First-principles data

- CmI₃ (R3̄): r²SCAN+rVV10 calculated band gap 2.71 eV